First-principles data

When a neutral vacancy on the aluminum sublattice (VAl) (site 1 of 3) in orthorhombic Ru₆Al₅P (#71) (periodic cell with 24 atoms) is calculated with optPBE-vdW, the N(E) within ~0.4 eV of EF is 0.732 states/eV per atom.